Computed values

At the r2SCAN with HSE06 band edges level, interstitial F in cubic SnCaF<sub>6</sub> (Fm-3m) (growth conditions most conducive to defect formation) shows a formation energy with Fermi level at valence band top (charge +1) of 0.77 eV.
At the r2SCAN with HSE06 band edges level, Ti at the Ta position in alpha-TaBiO<sub>4</sub> (growth conditions most conducive to defect formation) (remark: further charges may be stable) shows a formation energy with Fermi level at valence band top (charge +1) of 0.42 eV.
According to r2SCAN with HSE06 band edges, Mn at the Zn position in tetragonal ZnAgAsO<sub>4</sub> (I-4) (assuming phase equilibrium with the bulk decomposition products) has a formation energy with Fermi level at valence band top (charge +1) of -0.04 eV and a formation energy with Fermi level at valence band top (charge 0) of 0.95 eV.
According to r2SCAN with HSE06 band edges, Sr at the Ag position in tetragonal AgBaSF (P4/nmm) (growth conditions most conducive to defect formation) (remark: further charges may be stable) has a formation energy with Fermi level at valence band top (charge +1) of 0.69 eV.
According to r2SCAN with HSE06 band edges, Al at the Zn position in orthorhombic GaInZnO<sub>4</sub> (Cmcm) (growth conditions most conducive to defect formation) (remark: further charges may be stable) has a formation energy with Fermi level at valence band top (charge 0) of 0.66 eV.
According to r2SCAN+rVV10 with HSE06 band edges, O at the F position in triclinic SrSbS<sub>2</sub>F (P-1) (2i site, fractional coordinates 0.5, 0.25, 1.0, growth regime where this defect forms most readily) has a formation energy with Fermi level at valence band top (charge +2) of 0.33 eV.
According to r2SCAN with HSE06 band edges, interstitial Zn in orthorhombic Zn<sub>2</sub>MgO<sub>3</sub> (Imm2) (growth conditions most conducive to defect formation) (remark: further charges may be stable) has a formation energy with Fermi level at valence band top (charge +1) of 1.13 eV.
At the r2SCAN with HSE06 band edges level, Pb at the Bi position in triclinic V<sub>2</sub>Bi<sub>4</sub>O<sub>11</sub> (P-1) (2i site, fractional coordinates 0.26, 0.09, 0.35, growth regime where this defect forms most readily) shows a formation energy with Fermi level at valence band top (charge +1) of 0.48 eV.
According to r2SCAN with HSE06 band edges, an Al-on-vanadium antisite defect in monoclinic V<sub>3</sub>AlO<sub>9</sub> (C2/c) (4e site, x = 0, y = 0.49, z = 0.25, in the growth limit that most favours the defect) has a formation energy with Fermi level at valence band top (charge +1) of 3.01 eV, a formation energy with Fermi level at valence band top (charge 0) of 4.46 eV, a formation energy with Fermi level at valence band top (charge -1) of 5.76 eV and a formation energy with Fermi level at valence band top (charge -2) of 8.46 eV.
According to r2SCAN with HSE06 band edges, the K_Ba defect in Ba1 Ca1 O2 (Pnma) (in the growth that favours it most) has a formation energy with Fermi level at valence band top (charge 0) of 0.65 eV.
According to r2SCAN+rVV10 with HSE06 band edges, O vacancy in SbAsO4 (P21/m) (site 4f at 0.18 0.56 0.22, in the growth that favours it most) (remark: further charges may be stable) has a formation energy with Fermi level at valence band top (charge +1) of -0.14 eV and a formation energy with Fermi level at valence band top (charge 0) of 0.40 eV.
At the r2SCAN with HSE06 band edges level, Si at the vanadium position in orthorhombic VInO<sub>4</sub> (Cmcm) (growth conditions most conducive to defect formation) (remark: further charges may be stable) shows a formation energy with Fermi level at valence band top (charge 0) of 1.91 eV and a formation energy with Fermi level at valence band top (charge -1) of 3.76 eV.
At the r2SCAN+rVV10 with HSE06 band edges level, an O-on-S antisite defect in tetragonal Bi<sub>2</sub>OS<sub>2</sub> (P4/nmm) (2c site (0.25, 0.25, 0.81), most favorable growth conditions for this defect) shows a formation energy with Fermi level at valence band top (charge 0) of 0.70 eV.
At the r2SCAN with HSE06 band edges level, Fe at the Si position in coesite (SiO<sub>2</sub>) (Wyckoff position 8f (0.22, 0.41, 0.46), at the chemical potential limit most favorable to the defect) shows a formation energy with Fermi level at valence band top (charge +1) of 0.93 eV.
According to r2SCAN with HSE06 band edges, interstitial Rb in rhombohedral TmRbO<sub>2</sub> (R-3m) (growth conditions most conducive to defect formation) has a formation energy with Fermi level at valence band top (charge +1) of 1.56 eV and a formation energy with Fermi level at valence band top (charge 0) of 6.68 eV.
At the r2SCAN with HSE06 band edges level, S at the N position in monoclinic Ba<sub>3</sub>NF<sub>3</sub> (P2<sub>1</sub>/m) (assuming phase equilibrium with the bulk decomposition products) (remark: further charges may be stable) shows a formation energy with Fermi level at valence band top (charge +1) of -0.80 eV and a formation energy with Fermi level at valence band top (charge 0) of 1.47 eV.
According to r2SCAN+rVV10 with HSE06 band edges, Cl on O's site in C16H17N3O4 (P-1) (site 2i at 0.47 0.39 0.68, in equilibrium with the phases into which the crystal would decompose) (remark: further charges may be stable) has a formation energy with Fermi level at valence band top (charge +1) of 0.19 eV.
At the r2SCAN with HSE06 band edges level, Al at the Hf position in cubic HfCa<sub>6</sub>O<sub>8</sub> (Fm-3m) (growth conditions most conducive to defect formation) shows a formation energy with Fermi level at valence band top (charge 0) of 1.91 eV and a formation energy with Fermi level at valence band top (charge -1) of 3.39 eV.
At the r2SCAN with HSE06 band edges level, Co at the Si position in 9R-BaSiO<sub>3</sub> (6c site (0, 0, 0.38), most favorable growth conditions for this defect) (remark: Its formation energy is below zero at every Fermi level, so either the crystal takes up this defect in bulk, or a competing phase that would limit it isn't listed) shows a formation energy with Fermi level at valence band top (charge +1) of -0.01 eV.
According to r2SCAN with HSE06 band edges, Nb vacancy in R-Nb2O5 (C2/m) (in the growth that favours it most) has a formation energy with Fermi level at valence band top (charge 0) of 6.11 eV, a formation energy with Fermi level at valence band top (charge -1) of 7.46 eV, a formation energy with Fermi level at valence band top (charge -2) of 9.94 eV and a formation energy with Fermi level at valence band top (charge -5) of 17.69 eV.
According to r2SCAN with HSE06 band edges, As at the O position in cubic Sc<sub>2</sub>O<sub>3</sub> (growth conditions most conducive to defect formation) (remark: further charges may be stable) has a formation energy with Fermi level at valence band top (charge +2) of -0.76 eV and a formation energy with Fermi level at valence band top (charge +1) of 1.10 eV.
According to r2SCAN with HSE06 band edges, interstitial B in Na2BeB2O5 (C2/c) (in the growth that favours it most) (remark: further charges may be stable) has a formation energy with Fermi level at valence band top (charge +3) of -6.72 eV, a formation energy with Fermi level at valence band top (charge +1) of -0.27 eV, a formation energy with Fermi level at valence band top (charge 0) of 4.36 eV, a formation energy with Fermi level at valence band top (charge -1) of 9.31 eV and a formation energy with Fermi level at valence band top (charge -2) of 16.36 eV.
According to r2SCAN with HSE06 band edges, Cl on O's site in Ti3Sn7O20 (Cmmm) (site 8o at 0.2 0 0.3, in the growth that favours it most) (remark: further charges may be stable) has a formation energy with Fermi level at valence band top (charge +1) of -0.30 eV.